Simulation summary

Within MS1, Nb₂TaMo (Fm3̄m, no. 225) is found to have a volume per atom of 17.1 Å³ per atom.